{"compound": "Ba3Ni3Ga8", "space_group": "Immm, no. 71", "method": "DFT-r2SCAN", "Ba 5d contribution to N(EF) in states per eV per Ba atom": 0.32, "Ni 3d contribution to N(EF) in states per eV per Ni atom": 0.40, "Ga 4s contribution to N(EF) in states per eV per Ga atom": 0.037, "Ga 4p contribution to N(EF) in states per eV per Ga atom": 0.26}